Fe3Ir4 (I4/mmm, #139) / DFT (r2SCAN) / magnitude of the Ir spin magnetic moment with spin-orbit coupling 0.37 μB / net spin magnetisation including spin-orbit coupling 2.85 μB per formula unit
V4NiAuC2 (P-6m2, #187) / DFT (r2SCAN) / magnitude of the Ni spin magnetic moment with spin-orbit coupling 0.21 μB / net spin magnetisation including spin-orbit coupling 0.19 μB per formula unit
Li2AgPuCl6 (R3, #146) / r2SCAN+U / magnitude of the Pu spin magnetic moment with spin-orbit coupling 4.55 μB / net spin magnetisation including spin-orbit coupling 4.85 μB per formula unit
NiPdNpO6 (P-31c) / r2SCAN+U / magnitude of the Ni spin magnetic moment with spin-orbit coupling 1.69 μB / magnitude of the Np spin magnetic moment with spin-orbit coupling 0.99 μB / net spin magnetisation including spin-orbit coupling 2.93 μB per formula unit
CuIrO4 (Cmmm, #65) / DFT (r2SCAN) / magnitude of the Cu spin magnetic moment with spin-orbit coupling 0.67 μB / magnitude of the Ir spin magnetic moment with spin-orbit coupling 0.38 μB
MgRh2Pt8 (C2/m, #12) / DFT (r2SCAN) / magnitude of the Rh spin magnetic moment with spin-orbit coupling 0.22 μB / net spin magnetisation including spin-orbit coupling 0.85 μB per formula unit
NiPt2 (P2_1/c, #14) / DFT (r2SCAN) / magnitude of the Ni spin magnetic moment with spin-orbit coupling 1.05 μB / net spin magnetisation including spin-orbit coupling 1.56 μB per formula unit
ScHf5Co6 (Cmmm) / DFT (r2SCAN) / magnitude of the Sc spin magnetic moment with spin-orbit coupling 0.23 μB / magnitude of the Hf spin magnetic moment with spin-orbit coupling 0.20 μB / magnitude of the Co spin magnetic moment with spin-orbit coupling 1.38 μB / net spin magnetisation including spin-orbit coupling 5.14 μB per formula unit
CuPt2RhO6 (Cmmm, #65) / r2SCAN+U / magnitude of the Cu spin magnetic moment with spin-orbit coupling 0.63 μB / magnitude of the Rh spin magnetic moment with spin-orbit coupling 0.28 μB / net spin magnetisation including spin-orbit coupling 1.39 μB per formula unit
CsCrOsO6 (P312, #149) / DFT (r2SCAN) / magnitude of the Cr spin magnetic moment with spin-orbit coupling 1.97 μB
Mn3RuIr12 (P4/mmm, #123) / DFT (r2SCAN) / magnitude of the Mn spin magnetic moment with spin-orbit coupling 3.45 μB
MnPt12In3 (P4/mmm) / DFT (r2SCAN) / magnitude of the Mn spin magnetic moment with spin-orbit coupling 4.06 μB / net spin magnetisation including spin-orbit coupling 4.33 μB per formula unit
Na3Pa2ZrTe6 (C2/m, #12) / r2SCAN+rVV10 / magnitude of the Pa spin magnetic moment with spin-orbit coupling 1.27 μB / magnitude of the Zr spin magnetic moment with spin-orbit coupling 0.85 μB
GaPuO3 (Pnma, #62) / r2SCAN+U / magnitude of the Pu spin magnetic moment with spin-orbit coupling 4.30 μB / net spin magnetisation including spin-orbit coupling 4.86 μB per formula unit
NaMnBi (P4/nmm, #129) / r2SCAN+rVV10 / magnitude of the Mn spin magnetic moment with spin-orbit coupling 4.25 μB
BiFeF6 (R-3, #148) / r2SCAN+U / magnitude of the Fe spin magnetic moment with spin-orbit coupling 4.09 μB